Calculations on the Zn dopant in an asymmetrical Σ9 [1-10] (111)/(-1-15) tilt grain boundary of FCC Cu (solute coverage of one atom per 1.00 nm²) with DFT-PBEsol (remark: the same calculation in r2SCAN missed its lab check) yield an E<sub>seg</sub>,min (from a bulk Cu substitutional site, negative if bound) of -0.13 eV.
Calculations on Nb at the Cu(111)/TaN(0001) coincidence interface with N-terminated WC-type TaN (Cu-site substitutional solute 0.3 Å off the interface plane, 1 solute per 0.66 nm², 4:3 surface-cell ratio, 30° in-plane rotation, TaN under -0.6% and -0.6% strain) with DFT-r2SCAN (remark: not checked against measurements; an idealized interface, with no sites tried inside the TaN; may depend strongly on the coverage; the two sides sheared, so it depends on the coverage) yield a solute segregation energy, referenced to a substitutional site in bulk Cu (negative values favour segregation) of -2.95 eV.